Simulation summary

WC run on monoclinic CuAg3Cd2Si2S4Te4 [C2, no. 5] (remark: doubtful: it includes the strain energy of another functional's geometry) finished: alloy formation enthalpy from the Fmm2 parent compounds Cu2CdSiS2Te2 and Ag2CdSiS2Te2 = 3.673 meV per atom